First-principles data

Formula & Symmetry & Case & Theory & Remark & Result \\
\hline
macedonite (TiPbO3) & - & N_O, 2c Wyckoff site, 2 Ti neighbors at an average of 1.97 Å, chemical potentials referenced to the elemental phases (Δμi = 0) & r²SCAN with HSE06 band edges & not checked against measurements & formation energy (EF = Eg/2) 4.10 eV; preferred defect charge q with the electron chemical potential at mid-gap -1 e \\
gas-phase dissociative electron attachment e⁻ + AlMe2I → AlMe2⁻ + I & - & - & ωB97M-V//ωB97X-D3(BJ) & not checked against measurements & thermodynamic energy threshold E_thr at 0 K 2.85 eV \\
a single Co adatom on Pd(111) & - & - & transition-state theory on RPBE with PBEsol's prefactor & the same calculation in r2SCAN+rVV10 missed its lab check on barriers; the slab's magnetism may be an artefact; only a scale, as the barrier is under 3 kT & rate constant k_hop(250 °C) per path, easiest direction 2.2e+11 s⁻¹; rate constant k_hop(400 °C) per path, easiest direction 4e+11 s⁻¹ \\
[Cr(HO2)3(H2O)3](aq) & - & octahedral, quartet, ligand bound by 3 O, protonated at O ×3; ligand, in any protonation state: peroxide & B3LYP-D4/C-PCM with 12 explicit outer waters & - & average distance between Cr and the ligand's coordinating O 1.943 Å; ⟨r(Cr–OH2)⟩ 2.079 Å; count of donated hydrogen bonds to outer-sphere water 7; number of HOH···solute hydrogen bonds from the outer waters 8 \\
isolated Y atom on unsupported graphene with a carbon divacancy & - & - & RPBE on r²SCAN+rVV10 geometries & not checked against measurements; leaving the opening costs more & Eb for penetration through the sheet, from the landing site 2.16 eV \\
pristine tungsten (100) surface & - & one impact of a neutral 15 eV He atom, target at 0 K, bombarded at normal incidence, line of incidence 1.86 and 1.99 Å from two W atoms in the top surface plane, depth zero at the highest host atom, negative on the vacuum side & r²SCAN molecular dynamics & one trajectory, not a mean & projectile depth d(t = 0.5 fs) -2.97 Å; projectile depth d(t = 2.9 fs) -2.32 Å; projectile depth d(t = 5.4 fs) -1.67 Å; projectile depth d(t = 7.8 fs) -1.02 Å; projectile depth d(t = 10.4 fs) -0.38 Å; projectile depth d(t = 13.3 fs) 0.27 Å \\
polar Pca2_1 ZrO2(001) slab between the Mo faces of two MoN(0001) electrodes shorted together & - & 8-cation-layer monodomain film, abrupt interfaces, NiAs-type MoN electrodes strained to match, cubic fluorite as the polarization reference & LDA on r²SCAN+rVV10 geometries & the same calculation in HSE06 missed its lab check; the electrode is strained by up to 7.6% & electron injection barrier at the electrode from which the polarization points away 0.92 eV; electron barrier Φe at the interface with positive bound polarization charge 1.58 eV; φBp at the interface where P points from the electrode into the film 2.89 eV; hole barrier height for polarization directed toward the interface 2.23 eV \\
fluorite CaF2 & - & Sn_Ca & r²SCAN & - & shortest Sn–F bond length, q = -4 2.42 Å; off-centre displacement of the Sn atom at charge -4 0.85 Å \\
Mg-doped polar orthorhombic ZrO2 (Pca2₁) with Mg on 3.12% of cation sites and charge-compensating vacancies on 1.56% of O sites & - & (111) film under -3% biaxial strain, one quasirandom Zr31MgO63 supercell, lowest of the unconstrained polarization-reversal paths found, 32 f.u. reversed & PBEsol & not checked against measurements; the path passes a structure below both polar states & polarisation switching barrier 19.1 meV per formula unit \\
reactant-complex minimum on the gas-phase potential energy surface for WCl5 + Si(O)(OSiH3)2 → W(OSiCl(OSiH3)2)Cl4 & - & doublet; second reactant: a molecular model of a silanone, which is an Si=O; surface modeled: silica & ωB97X-D3(BJ) & - & relative entropy at 298 K and 1 bar (vs. separated reactants) -197.3 J/(mol K); bond length d_W–Si of the additional bond between the two reacting species 3.25 Å; Mayer bond order of the additional W–Si bond between the two reactants 0.18; bond length d_W–H of the additional bond between the two reacting species 1.94 Å; Mayer bond order of the additional W–H bond between the two reactants 0.32; Hirshfeld partial charge summed over the first reactant's atoms 0.24 e \\
the reaction AlHF* → AlH* + F* on Al/Ir-terminated IrAl(110) & - & - & r²SCAN+rVV10//rev-vdW-DF2 & the same calculation in rev-vdW-DF2 missed its lab check; a bond is so stretched that an adsorbate may be little more than its pieces & activation energy from the adsorbed reactant 1.98 eV \\
amorphous indium zinc oxide with an atomic In:Zn ratio of 2:1 & - & O atom (neighbours Zn at 1.99 Å (which has 4 O), Zn at 2.00 Å (4 O), In at 2.06 Å (5 O), In at 2.12 Å (5 O); 2.47 Å from the defect) at an O vacancy holding two H (charge +1; as two H on metals; the missing O was bonded to 3 In and 1 Zn; nearest metals In at 2.2 Å, In at 2.2 Å, In at 2.5 Å, Zn at 2.6 Å and In at 3.3 Å) & HSE06 on r²SCAN geometries & a learned potential made the glass; the structure isn't a minimum in HSE06; this form is never the stable one in HSE06 & isotropic ¹⁷O hyperfine constant a_iso -25.3 MHz; principal ¹⁷O hyperfine coupling constant of smallest magnitude -5.8 MHz; principal ¹⁷O HFCC (middle in magnitude) -6.2 MHz; ¹⁷O HFC tensor principal value of greatest magnitude -63.9 MHz \\
single Ru atom on freestanding 1T-PtS2 monolayer with one S vacancy in the top S layer & - & - & HSE06+rVV10 on r²SCAN+rVV10 geometries & the same calculation in r2SCAN+rVV10 missed its lab check & E_bind at the most favourable binding site, free-atom reference, positive when bound 4.73 eV; penetration transition-state energy vs. free atom -2.08 eV; ΔE at the most stable site, relative to an adatom on the defect-free sheet -2.07 eV; transition-state energy of through-layer migration, adatom on the pristine layer as reference 0.58 eV \\
perovskite-phase BaCeO3 & - & Pnma, fully optimized at zero pressure & PBEsol & not checked against measurements & lowest optical phonon frequency at q = 0 (20-atom cell, no non-analytic correction) 60 cm⁻¹; maximum optical phonon frequency at Γ (20-atom cell, LO–TO splitting neglected) 659 cm⁻¹ \\
Si(001)-(2×1):H surface & - & band of the Si-H stretch of SiH2 bonded to two Si (the lower in wavenumber of 2 such; one mode per cell) at the reacting site before the step H* + H* → H2(g) (with both atoms from the first of two neighbouring top atoms that aren't dimerised (SiH-H and GeH-H); each site atom also has an outer H), 2.4 nm² surface cell & PBEsol & not checked against measurements & surface-normal component of the infrared intensity per cell 3.9 km/mol \\
AlSb & F-43m & B on Sb's site, charge -2 & HSE06 (partly with r²SCAN force constants) + T-matrix & not checked against measurements; the defect's scattering is probably a little low; a weak resonance can come from the cell's size & resonant frequency of phonon–defect scattering 3.2 THz \\